According to MS-PBEl, the Pt2CuGa (100) surface [I4/mmm, No. 139] (film 4.0 angstroms in thickness) (remark: doubtful) has a mean density of states in a window of roughly ±0.2 eV centred on EF of 0.539 states/eV per atom. According to MACE-MPA-0 (machine-learned potential), the point defect Ta(Sb) in Cu3SbS4 [Pmn21, No. 31] (site fraction 1/4) has a substitution energy E_sub of -2.54 eV. At the TASK level, Ag3VTe4 [Pmn21, No. 31] shows a calculated largest energy gap near the Fermi level of 0.335 eV and a calculated E_LUMO − E_HOMO of 0.335 eV. According to PET-OMat-S (machine-learned potential), the Sr2SnS3 (001) surface [C2/c, No. 15] (film 11.9 angstroms in thickness) has an E_surf of 0.39 J m-2. At the PBEsol level, Ti5SbP2 [I4/mcm, No. 140] shows a ΔHf of -1.07 eV per atom. According to PET-OMat-S (machine-learned potential), La4YGa5 [P4/mmm, No. 123] has a ΔHf of -0.57 eV per atom. At the PBEsol level, the CaCu2Al (10-10) surface [P63/mmc, No. 194] (film 3.6 angstroms in thickness) shows a calculated energy gap of 0.00 eV. At the HSE12 level, the (101) surface of KGaPo2 [I4/mcm] (8.2 Å film) shows a CBM depth below vacuum of 3.10 eV.